DFT results

Li-Ta co-doped wurtzite GaN with 8.33% Li and 8.33% Ta on the cation sites, unstressed single-domain crystal, disorder represented by a single Ga$_{40}$Li$_4$Ta$_4$N$_{48}$ quasirandom cell by r2SCAN (remark: the same calculation in r2SCAN+rVV10 missed its lab check) => d$_{33}$ 3.7 pm/V, d$_{31}$ -1.7 pm/V, d$_{15}$ -2.4 pm/V, d$_{33}$,f of a substrate-clamped film along the c axis 2.63 pm/V
amorphous SiO$_2$ with a surface Si-CH$_3$ density of 4.1 nm⁻², etch step (*O)2Si(CH3)2 + HF(g) + H2O(g) → (*O)2SiF(CH3) + CH4(g) + H2O(g) (HF replacing CH3, with H2O as the proton's relay), attack on the 1.85 Å bond of the Si with pre-reaction bonds to O (1.64, 1.65 Å) and C (1.84, 1.85 Å), in a cell of 1.45 nm² by HSE06-D3(BJ)//r2SCAN+rVV10 with a ωB97M-V cluster correction (remark: r2SCAN+rVV10 missed its lab check on barriers; may include the release of crowding strain; one patch of a glass that a learned potential made; one site of one small amorphous model) => E$_{act}$ (adsorbed reactants → TS) 2.19 eV, saddle-point energy relative to the separated-reactant asymptote 1.28 eV, reverse barrier from the adsorbed products 3.34 eV